Within r²SCAN, an In atom (bonded to 6 O; 2.59 Å from the defect) at an O vacancy holding two H (charge +2; as one H on metal and a hydroxyl; the missing O was bonded to 2 In and 2 Zn; nearest metals Zn at 1.7 Å, Zn at 1.9 Å, In at 2.9 Å, In at 3.4 Å and Ga at 3.5 Å) in melt-quenched amorphous InGaZnO4 (quench rate 270 K/ps) (remark: not checked against measurements; a learned potential made the glass; includes a lasting rearrangement of the glass; without the cell's charged background, about 0.2 eV higher per unit of positive charge; with the core hole its sign may differ) is found to have an initial-state In 1s binding-energy shift (relative to its element's mean in the defect-free film) of 0.08 eV and an initial-state In 1s binding-energy shift (relative to the same atom without the defect) of 0.23 eV.